Simulation summary

Crystal	Space group	System	Functional	Remark	Work function Φ [eV]
TiGe₂ (titanium digermanide)	Immm	(010)-oriented surface, 8.8 Å film	optB86b-vdW	-	4.35
CaMnBi2	P4/nmm	(100) surface, 9.0 Å film	GGA-PBE	not the ground state	3.56
MnP-type platinum monogermanide	Pnma	(100)-oriented surface, 11.7 Å film	GGA-PBE	-	4.76
As2S3	-	neutral As vacancy (site 3 of 4) in a sheet, 20-atom cell	vdW-DF-cx	doubtful	4.81
rutile-type iridium oxide	-	(100)-oriented surface, 9.0 Å film	GGA-PBEsol	-	6.29
YSc₄N₅	C2/m	(100)-oriented surface, 4.6 Å film	GGA-PBE	-	3.78
IrCoAl₂	-	film with its surfaces parallel to the (110) planes, about 8 Å thick, with Ni for the outermost Al	r²SCAN	doubtful	4.87
InGaNSb	R3m	(112̄0)-oriented surface, 5.8 Å film	GGA-PBEsol	doubtful	4.67
Fe (iron)	-	film with its surfaces parallel to the (110) planes, about 8 Å thick, with Ru for the outermost Fe	GGA-PBE	-	5.21
In2GaSeS3	P3m1	sheet, 2 layers	rev-vdW-DF2	doubtful	4.23
Ti₂NbN₃	Immm	(010)-oriented surface, 6.5 Å film	RPBE	-	2.71
ZrBrCl	P4/nmm	(100) surface, 4.6 Å film	GGA-PBE	-	3.87
Cu₅Zn₂	C2/m	(001)-oriented surface, 5.8 Å film	LDA	-	4.67
TaNbCS	Imm2	(010)-oriented surface, 7.9 Å film	GGA-PBEsol	-	4.60
AuGe₂	-	film with its surfaces parallel to the (311) planes, about 8 Å thick, with Sn for the outermost Ge	GGA-PBE	-	4.19
TiPdSi₂	Pmn2₁	(100)-oriented surface, 5.9 Å film	GGA-PBEsol	-	4.62
Fe₂Co₅	C2/m	(100)-oriented surface, 8.1 Å film	GGA-PBEsol	-	4.57
CrAu3	Pm-3m	(111) surface, 7.0 Å film	r²SCAN	-	4.84
WMoSi4	-	(100) film, about 8 Å thick ({001} on the underlying tetragonal axes), with Al for the outermost Si	RPBE	-	3.20
HfZrZn	-	film with its surfaces parallel to the (110) planes, about 9 Å thick, with Ag for the outermost Zn	GGA-PBEsol	-	4.13
HfTaSe₄	C2/m	ultrathin sheet, 4 layers	optB88-vdW	-	5.07
TiNbSi₄	Amm2	(010)-oriented surface, 7.0 Å film	GGA-PBE	-	4.54
Co₂ZrSi₂	I4/mmm	(100)-oriented surface, 3.7 Å film	GGA-PBE	-	4.59
FeB-type titanium monosilicide	Pnma	(100)-oriented surface, 6.5 Å film	GGA-PBEsol	-	3.04